Calculated properties

formula; symmetry; method; result
Cu1 Ir1 Zr2; P2₁/m; r²SCAN; "11 component of the elastic stiffness tensor in Voigt notation 213 GPa; 12 component of the elastic stiffness tensor in Voigt notation 128 GPa; 13 component of the elastic stiffness tensor in Voigt notation 115 GPa; 22 component of the elastic stiffness tensor in Voigt notation 240 GPa; 23 component of the elastic stiffness tensor in Voigt notation 140 GPa; 33 component of the elastic stiffness tensor in Voigt notation 184 GPa"
Al4 Zn2 Zr3; C2/m; r²SCAN; "44 component of the elastic stiffness tensor in Voigt notation 97.5 GPa; 55 component of the elastic stiffness tensor in Voigt notation 66.1 GPa; 66 component of the elastic stiffness tensor in Voigt notation 94.3 GPa; 15 component of the elastic stiffness tensor in Voigt notation -8.6 GPa; 25 component of the elastic stiffness tensor in Voigt notation 8.2 GPa; 35 component of the elastic stiffness tensor in Voigt notation -20.5 GPa"
Ba8 In2 Sn1; C2/m; r²SCAN; 46 component of the elastic stiffness tensor in Voigt notation -0.7 GPa
Co5 Ir1 Sc6; Cmmm; r²SCAN; "44 component of the elastic stiffness tensor in Voigt notation 68.2 GPa; 55 component of the elastic stiffness tensor in Voigt notation 68.5 GPa; 66 component of the elastic stiffness tensor in Voigt notation 77.0 GPa"